Computed values

Q: What does PBE give for Ni₃U₃Sb₄ (space group I4̄3d)?
A: The magnetization M is 0.60 Bohr magnetons per atom.